r²SCAN predicts that orthorhombic intermetallic Ti₂AuGa (#65) has an electron occupation of the 3d subshell per titanium atom of 2.9, a Ti 3d-band center vs. EF (occupied states) of -1.75 eV, an electron occupation of the 5d subshell per gold atom of 9.5, an Au 5d-band center vs. EF (occupied states) of -5.43 eV, an electron occupation of the 4s subshell per gallium atom of 1.2 and a Ga 4s-band center vs. EF (occupied states) of -6.88 eV.
r²SCAN gives K2TlBiF6 (R3) an electron occupation of the 6s subshell per bismuth atom of 1.8, a centroid of the occupied Bi 6s PDOS (E_VBM = 0) of -7.71 eV, an electron occupation of the 6p subshell per bismuth atom of 1.0, a centroid of the occupied Bi 6p PDOS (E_VBM = 0) of -4.13 eV, an electron occupation of the 2p subshell per fluorine atom of 5.7 and a centroid of the occupied F 2p PDOS (E_VBM = 0) of -2.85 eV.
r²SCAN predicts that orthorhombic intermetallic ScCrMn (#38) has an electron occupation of the 3d subshell per scandium atom of 1.8, a Sc 3d-band center vs. EF (occupied states) of -1.50 eV, an electron occupation of the 3d subshell per chromium atom of 5.0, a Cr 3d-band center vs. EF (occupied states) of -2.04 eV, an electron occupation of the 3d subshell per manganese atom of 5.6 and a Mn 3d-band center vs. EF (occupied states) of -3.02 eV.
r2SCAN+rVV10 gives triclinic C₂H₆AuO₂PS₂ (#2) an electron occupation of the 3p subshell per phosphorus atom of 1.4, a centroid of the occupied P 3p PDOS (E_VBM = 0) of -6.15 eV, an electron occupation of the 2p subshell per oxygen atom of 4.3, a centroid of the occupied O 2p PDOS (E_VBM = 0) of -5.28 eV, an electron occupation of the 3p subshell per sulfur atom of 4.5 and a centroid of the occupied S 3p PDOS (E_VBM = 0) of -2.87 eV.
r²SCAN gives trigonal SrBiOsO₆ (strontium bismuth osmium oxide) (#163) an electron occupation of the 6s subshell per bismuth atom of 1.6, a Bi 6s-band center vs. EF (occupied states) of -8.99 eV, an electron occupation of the 6p subshell per bismuth atom of 1.2, a Bi 6p-band center vs. EF (occupied states) of -5.01 eV, an electron occupation of the 5d subshell per osmium atom of 4.9 and an Os 5d-band center vs. EF (occupied states) of -5.67 eV.
r²SCAN gives orthorhombic intermetallic CoPt₂Zn₈ (#71) an electron occupation of the 3d subshell per cobalt atom of 8.1, a Co 3d-band center vs. EF (occupied states) of -2.11 eV, an electron occupation of the 5d subshell per platinum atom of 9.4, a Pt 5d-band center vs. EF (occupied states) of -3.65 eV, an electron occupation of the 3d subshell per zinc atom of 10 and a Zn 3d-band center vs. EF (occupied states) of -7.61 eV.
r²SCAN gives tetragonal BiGe₂La₄ (#122) an electron occupation of the 5d subshell per lanthanum atom of 2.0, a La 5d-band center vs. EF (occupied states) of -1.99 eV, an electron occupation of the 4f subshell per lanthanum atom of 0.1, a La 4f-band center vs. EF (occupied states) of -1.42 eV, an electron occupation of the 4s subshell per germanium atom of 1.4 and a Ge 4s-band center vs. EF (occupied states) of -7.80 eV.
r²SCAN predicts that cubic intermetallic Nb₆FeAl (#200) has an electron occupation of the 4d subshell per niobium atom of 4.3, a Nb 4d-band center vs. EF (occupied states) of -1.99 eV, an electron occupation of the 3d subshell per iron atom of 6.6, a Fe 3d-band center vs. EF (occupied states) of -2.45 eV, an electron occupation of the 3p subshell per aluminum atom of 2.2 and an Al 3p-band center vs. EF (occupied states) of -2.63 eV.
r2SCAN+rVV10 gives trigonal I₆MgSbTl (#149) an electron occupation of the 5p subshell per iodine atom of 5.4 and a centroid of the occupied I 5p PDOS (E_VBM = 0) of -1.74 eV.
r²SCAN gives monoclinic intermetallic Fe₃Co₇ (#12) an electron occupation of the 3d subshell per iron atom of 6.7, a Fe 3d-band center vs. EF (occupied states) of -3.36 eV, an electron occupation of the 3d subshell per cobalt atom of 7.7 and a Co 3d-band center vs. EF (occupied states) of -3.15 eV.
r²SCAN gives tetragonal La₂Pd₄AlSi₃ (lanthanum palladium aluminum silicide) (#115) an electron occupation of the 5d subshell per lanthanum atom of 2.2, a La 5d-band center vs. EF (occupied states) of -2.50 eV, an electron occupation of the 4f subshell per lanthanum atom of 0.2, a La 4f-band center vs. EF (occupied states) of -2.10 eV, an electron occupation of the 4d subshell per palladium atom of 9.2 and a Pd 4d-band center vs. EF (occupied states) of -3.85 eV.
r2SCAN+rVV10 gives hexagonal Sm₃TiSb₅ (samarium titanium antimonide) (#193) an electron occupation of the 5d subshell per samarium atom of 2.2, an electron occupation of the 3d subshell per titanium atom of 2.9, a Ti 3d-band center vs. EF (occupied states) of -1.96 eV, an electron occupation of the 5s subshell per antimony atom of 1.6, a Sb 5s-band center vs. EF (occupied states) of -9.50 eV and an electron occupation of the 5p subshell per antimony atom of 3.6.
r2SCAN+rVV10 predicts that monoclinic Sb₂SeTe₃Y₆ (#12) has an electron occupation of the 5s subshell per tellurium atom of 1.6, a Te 5s-band center vs. EF (occupied states) of -12.74 eV, an electron occupation of the 5p subshell per tellurium atom of 4.6, a Te 5p-band center vs. EF (occupied states) of -4.39 eV, an electron occupation of the 4p subshell per selenium atom of 4.6 and a Se 4p-band center vs. EF (occupied states) of -5.33 eV.
r²SCAN gives Zr2RuPtSb2 (I-42d) an electron occupation of the 4d subshell per zirconium atom of 3.0, a centroid of the occupied Zr 4d PDOS (E_VBM = 0) of -2.05 eV, an electron occupation of the 4d subshell per ruthenium atom of 7.6, a centroid of the occupied Ru 4d PDOS (E_VBM = 0) of -1.84 eV, an electron occupation of the 5d subshell per platinum atom of 8.9 and a centroid of the occupied Pt 5d PDOS (E_VBM = 0) of -3.95 eV.
r2SCAN+rVV10 gives monoclinic As₅Ba₁₂N₂ (#12) an electron occupation of the 2p subshell per nitrogen atom of 4.7 and a centroid of the occupied N 2p PDOS (E_VBM = 0) of -1.85 eV.
r2SCAN+U+rVV10 gives triclinic C₈H₁₆Mn₃N₆O₁₆ (#2) an electron occupation of the 2p subshell per nitrogen atom of 3.4, a centroid of the occupied N 2p PDOS (E_VBM = 0) of -5.01 eV, an electron occupation of the 1s subshell per hydrogen atom of 0.4 and a centroid of the occupied H 1s PDOS (E_VBM = 0) of -8.68 eV.